DFT results

r²SCAN+rVV10 predicts that Sn₅Te₆ (C2/m, #12) has a DOS at the Fermi level (SOC included) of 0.43 per eV per atom.
r2SCAN gives Zr₄CoAu (P4/mmm, #123) a DOS at the Fermi level (SOC included) of 0.51 per eV per atom.
r2SCAN gives YPd₄Au₅ (C2/m, #12) a DOS at the Fermi level (SOC included) of 0.32 per eV per atom.
r2SCAN predicts that Ti2FeIr2AgAl2 (P-4m2) has a DOS at the Fermi level (SOC included) of 0.44 per eV per atom.
r2SCAN predicts that Ta₈B₁₁ (Imm2, #44) has a DOS at the Fermi level (SOC included) of 0.22 per eV per atom and a cohesive energy per atom with spin-orbit coupling (SOC) of 7.55 eV/atom.
r2SCAN predicts that Pt₆Cu₅P (C2/m, #12) has a DOS at the Fermi level (SOC included) of 0.37 per eV per atom and a cohesive energy per atom with spin-orbit coupling (SOC) of 4.68 eV/atom.
r2SCAN predicts that BaAu₂Al₄ (Pnma, #62) has a DOS at the Fermi level (SOC included) of 0.30 per eV per atom.
r2SCAN gives Pt2Cu3Au3 (Immm) a DOS at the Fermi level (SOC included) of 0.45 per eV per atom.